DFT results

Calculations on a 180° domain wall on the (010) plane of Pca2_1 HfO<sub>2</sub> (Pbca-like wall (tetragonal pattern reversed, polar layers in register), -1% biaxial strain across the polar axis) with HSE06 on r2SCAN+rVV10 geometries (remark: not checked against measurements) yield a theoretical E<sub>g</sub> (of a single domain, on the supercell's k-mesh) of 6.13 eV, a theoretical E<sub>g</sub> (with the walls, on the supercell's k-mesh) of 6.05 eV, a valence band maximum relative to that of a single domain of -0.01 eV and a CBM shift with respect to the single domain of -0.09 eV.
Calculations on a (001) superlattice of rutile TiO2 and HfO2 (5 and 1 cation planes in turn, stress-free, space group C2/m) with r2SCAN+rVV10 (remark: not checked against measurements; the rutile cell can't hold a distortion that may lower it) yield a theoretical E<sub>g</sub> of 2.37 eV.